Calculated properties

At the MACE-MPA-0 (machine-learned potential) level, a bismuth substitutional on silicon in CrB-type SiZr (substituted fraction x = 1/12) shows a substitution energy E_sub of 2.62 eV. According to PET-OMAD-S (machine-learned potential), CaGePt (P2₁/c) (remark: without LO-TO splitting) has an ω_max(Γ) of 259 1/cm. At the r2SCAN+SOC level, the neutral silicon vacancy (site 3 of 5) in Ge₂Si₅Sn₅ (P3m1) (36-atom simulation cell, with respect to the elemental phases) (remark: doubtful: it includes the strain energy of another functional's geometry) shows a formation energy of 1.94 eV. At the PBEsol level, Fe₃Ni₃Pt (I4mm) (remark: doubtful: it relaxed to a cell whose proportions differ from the given one's by over 8%) shows a S-wave velocity of the polycrystalline material of 2.625 km/s and an elastic Debye temperature θ_D of 388.2 K.